Calculated properties

formula, space group, theory, result
Hf15Ca16TeO48, P-1, DFT (PBEsol), average volume per atom 12.6 A^3/atom
Mo3CaF20, P-1, r2SCAN+U+rVV10, B_0 13 GPa
GdNaRb2H6, Fm-3m, r2SCAN+rVV10, theoretical density 3.23 g/cm3; energy above the convex hull of competing phases 113 meV/atom; cohesive energy 2.45 eV per atom
Zr6Pb3N4, P6_3/mmc, r2SCAN meta-GGA, net magnetization 0.00 μB/atom